crystal & space group & system & method & remark & result \\
\hline
RhCo$_{4}$ & R$\bar{3}$m & - & MACE-MPA-0 (machine-learned potential) & - & cell volume per atom 11.9 Å^3/atom \\
Sc2Bi2Se4TeS & C2/m & - & LAK & doubtful: it includes the strain energy of another functional's geometry & E$_{mix}$ (ref. Bi$_{4}$Se$_{4}$TeS and Sc$_{4}$Se$_{4}$TeS, both C2/m) 29.73 meV per atom \\
monoclinic lanthanum tantalate & P2$_{1}$/c & Sr atom occupying a La lattice site, 1-in-4 replacement & PBEsol & - & M$_{tot}$ per cell 0.947 μB; maximum site-projected spin moment 0.129 μB \\
Mn$_{3}$PtS$_{8}$ & R$\bar{3}$m & atomically thin sheet, thickness 1 layer & HISS & - & E$_{vac}$ − E$_{CBM}$ 5.60 eV \\
ordered LaP$_{0.2}$Sb$_{0.8}$ & I4/mmm & neutral Sb self-interstitial, pure-element reservoirs, 30-atom supercell & r2SCAN & - & E$_{f}$ 3.12 eV \\
Ni2MnFe & C2 & - & r2SCAN & - & density of states within about 0.4 eV of the Fermi energy 0.679 states/eV per atom; spin polarization ratio near the Fermi energy -54.54 %; maximum site-projected spin moment 3.660 μB \\
SrRuIrO$_{6}$ & P312 & - & r2SCAN & doubtful & cell volume per atom 13.9 Å^3/atom \\
Mg2PbSnS4 & P2/m & neutral Sn interstitial, 32-atom cell, from the pure elements & mBEEF & doubtful: it includes the strain energy of another functional's geometry & E$_{f}$ 3.17 eV \\
Ti$_{3}$NbPt$_{12}$ & P4/mmm & neutral Ti-on-Pt antisite defect (site 2 of 5), pure-element reservoirs, 32-atom supercell & N12 & doubtful: it includes the strain energy of another functional's geometry & E$_{f}$ -0.73 eV \\
Pb4Sn2S3Te3 & P3m1 & Ga substituting for Sn (next to 3 S and 3 Te), 1 in 6 & PBEsol & - & substitution energy E$_{sub}$ 0.59 eV \\
Nb$_{4}$V$_{2}$Mo$_{3}$ & P$\bar{3}$m1 & - & LDA & - & density of states within about 0.2 eV of the Fermi energy 1.027 states/eV per atom \\
NaTl$_{2}$AlF$_{6}$ & Fm$\bar{3}$m & - & HSE06 & - & conduction-band effective mass 0.48 m0 \\
Mg$_{2}$Zn$_{5}$O$_{7}$ & Immm & Cu atom occupying a Zn lattice site (site 2 of 3), doped with 10% copper & r²SCAN+rVV10 & - & M$_{tot}$ per cell 1 μB; maximum site-projected spin moment 0.660 μB \\
InGa4ScN6 & Pmm2 & - & GFN1-xTB (tight binding) & - & cell volume per atom 12.6 Å^3/atom \\
Mg2Sn2P3As & C2 & Ag substituting for Mg, 1 in 12 & SevenNet-0 (machine-learned potential) & - & substitution energy E$_{sub}$ 1.69 eV \\
Ag$_{8}$Cu & P$\bar{3}$1m & (0001) facet, d$_{slab}$ = 20.8 Å & HSE03 & - & calculated band gap 0.00 eV \\
Mo2CoNi2Si4 & P-3m1 & (11-20) surface, 7.5 Å film & HSE06 & - & density of states within about 0.2 eV of the Fermi energy 0.530 states/eV per atom \\
La$_{2}$Cu$_{9}$Mn$_{3}$P$_{7}$ & P$\bar{6}$ & Te atom occupying a P lattice site (next to 3 Cu and 6 Mn), 1-in-14 replacement & PET-OMat-S (machine-learned potential) & not the ground state & substitution energy E$_{sub}$ 1.25 eV \\
IrIn$_{2}$ & I4/mcm & (1 0 1) facet, d$_{slab}$ = 6.4 Å & r2SCAN & - & WF 4.52 eV \\
TiAu$_{2}$Zn$_{2}$ & Cmcm & (0 0 1) facet, d$_{slab}$ = 6.5 Å & BEEF-vdW & - & WF 4.60 eV \\
LaZrPd$_{2}$Sb$_{2}$ & - & (11$\bar{2}$0) surface slab, around 9 Å in thickness, indices relative to the ordered structure's axes, outermost La exchanged for Gd & r2SCAN & doubtful: the cells may be in different spin or electronic states, so their differences needn't come from the stated change & WF 4.03 eV \\
La$_{2}$ZnCrO$_{6}$ & R$\bar{3}$ & Ga atom occupying a Zn lattice site, 1-in-4 replacement & PBEsol & - & M$_{tot}$ per cell 9 μB; maximum site-projected spin moment 1.866 μB \\
AuCu$_{4}$ & I4/m & (1 1 0) facet, d$_{slab}$ = 16.5 Å & HISS & - & calculated band gap 0.00 eV \\
IrCo$_{2}$Al$_{4}$ & R$\bar{3}$m & (0001) facet, d$_{slab}$ = 6.5 Å & r2SCAN & - & density of states within about 0.2 eV of the Fermi energy 0.625 states/eV per atom \\